First-principles data

With PBE+D3(BJ), we obtain for As substituting for S (site 7 of 7) in Sn4S7Se (Pm) (1 in 14) (remark: doubtful) a total magnetization of the cell of 0.997 μB.
With DFT-PBE, we obtain for a neutral N interstitial in Y2Sc3AlN6 (C2/m) (36-atom cell) (remark: doubtful) a total magnetization of the cell of 1 μB and a highest spin magnetic moment among all atomic sites of 0.143 μB.
Calculations on a substitutional Al impurity at the Sn site in lead tin fluoride (No. 20) (substituted fraction x = 1/4) with DFT-PBEsol (remark: doubtful: the moment doesn't fit the electron count, so bands are partly filled on this k-mesh) yield a total magnetization of the cell of 0.704 μB and a highest spin magnetic moment among all atomic sites of 0.034 μB.
With DFT-PBE, we obtain for Sb substituting for Si in α-quartz SiO2 (P3221) (1 in 9) a total magnetization of the cell of 1 μB and a highest spin magnetic moment among all atomic sites of 0.505 μB.